Formula, System, Functional, Remark, Result
bare amorphous Al2O3, "surface Al atom (bonded to 5 O; 3.0 Å below the adsorbate-free surface's top heavy atom) beside reacted ZnEt2 (split into C2H5Zn (on O) and C2H5 (on Al)), coverage 0.90 per nm²", PBEsol ΔSCF on r2SCAN+rVV10 geometries, "its lab check passed, but had no case like this; one small patch, and a learned potential made the glass; other products may be lower", Al 2p3/2 binding energy shift relative to the substrate peak 0.00 eV
Ge(100)-(2×1) with one OH and one H coadsorbed on each dimer in a non-alternating arrangement along the row, "Al atom (in C2H6Al; bonded to 2 C, and to 2 O of the surface) of the adsorbed product of the step O-H* + AlMe3 → O-AlMe2* + CH4, 0.78 nm⁻² coverage", r2SCAN ΔSCF on r2SCAN+rVV10 geometries, not checked against measurements; the product may have lower forms, core-level shift (CLS) of Al 2p3/2 relative to aluminum coordinated to 3 C in the free AlMe3 molecule -2.01 eV; ground-state (initial-state) contribution to the Al 2p3/2 binding-energy shift relative to Al bonded to 3 C in gaseous AlMe3 -0.41 eV; ΔBE_FS of Al 2p3/2 relative to Al bonded to 3 C in gaseous TMA -1.60 eV
AlN(0001) with 3/4 ML of F (1 ML = one per top-layer Al atom), "surface Al atom (bonded to 3 N and F; 1.8 Å below the adsorbate-free surface's top heavy atom; one of 2 alike) beside intact adsorbed EtOH, 1.00 nm⁻² coverage", r2SCAN ΔSCF on r2SCAN+rVV10 geometries, "its lab check passed, but had no case like this; the slab has an unscreened polarization field; the slab's own field lowers the top's lines by roughly 0.55 eV against the substrate's; a bond of the surface opens", Al 2p3/2 binding energy shift relative to the substrate peak 1.00 eV; Al 2p3/2 initial-state shift vs. the substrate line 0.73 eV
bare TiN(100), "Al atom (in AlCl2; bonded to 2 Cl, and to N and Ti of the surface) of the adsorbed product of the step AlCl3 → AlCl2* + Cl*, coverage 0.86 per nm²", r2SCAN ΔSCF on r2SCAN+rVV10 geometries, not checked against measurements; the product may have lower forms, "shift in Al 2p3/2 core ionisation energy (binding energy plus adsorbate-free surface work function) relative to aluminum attached to 3 Cl in AlCl3 gas -6.39 eV; Al 2p3/2 binding-energy shift excluding final-state relaxation, with the pre-adsorption surface work function added (reference: Al bonded to 3 Cl in gas-phase AlCl3) -3.12 eV; final-state (FS) term of the Al 2p3/2 CLS (ref. Al bound to 3 Cl in AlCl3 gas, adsorbate-free surface WF added) -3.27 eV"
bare monoclinic ZrO2(-111), "Al atom (bonded to O and 2 C, and to O of the surface) of intact adsorbed AlMe2(OiPr), coverage 0.75 per nm²", r2SCAN ΔSCF on r2SCAN+rVV10 geometries, not checked against measurements, ΔBE(Al 2p3/2) vs. Al bonded to O and 2 C in AlMe2(OiPr) gas -1.13 eV; initial-state part of the Al 2p3/2 shift (relative to Al bonded to O and 2 C in gaseous AlMe2(OiPr)) 0.23 eV; final-state (screening) contribution to the Al 2p3/2 core-level binding-energy shift relative to Al bonded to O and 2 C in gaseous AlMe2(OiPr) -1.36 eV
β-Si3N4(0001) with 6.0 F and 6.0 NH per nm², "Al atom (bonded to O and 2 C, and to F of the surface) of intact adsorbed AlMe2(OiPr), 0.67 nm⁻² coverage", HSE06 ΔSCF on r2SCAN+rVV10 geometries, "not checked against measurements; at best metastable, as a reacted form is lower", ΔBE(Al 2p3/2) vs. Al bonded to O and 2 C in AlMe2(OiPr) gas -0.99 eV
bare Mo(110), "Al atom (bonded to C, and to 3 Mo of the surface) of intact adsorbed AlHMe2, coverage 0.89 per nm²", PBEsol ΔSCF on r2SCAN+rVV10 geometries, "not checked against measurements; partly dissociated, with a bond stretched by over 18%; at best metastable, as a reacted form is lower", "core-level Al 2p3/2 binding-energy shift (relative to Al bonded to H and 2 C in gaseous AlHMe2, after adding the adsorbate-free surface's work function) -2.43 eV"